Calculations on an F atom (bonded to Mo; 3.0 Å above the adsorbate-free surface's top heavy atom) of intact adsorbed MoF6 on bare NiSi(010), in the setting Pnma, whose b is the shortest axis (coverage 0.89 per nm²) with r²SCAN+rVV10 (remark: the thin slab distorts; the surface is metastable, as it has a lower form; partly dissociated, with a bond stretched by over 18%; at best metastable, as a reacted form is lower) yield a length of the F–Mo bond of 1.86 angstrom.
Calculations on the band of the symmetric N-H stretch of hydrogen-bonded NH2 bonded to Si (one mode per cell) at the reacting site after the step N-H* + Hf(NEtMe)4 → N-Hf(NEtMe)3* + HNEtMe on NH2-terminated α-cristobalite SiO2(101) (4.9 NH2/nm²) (cell covering 1.6 square nanometres) with GGA-PBEsol (remark: such values missed their lab check in r2SCAN+rVV10; one of several forms of this termination; the product may have lower forms) yield a harmonic wavenumber of 3260 1/cm.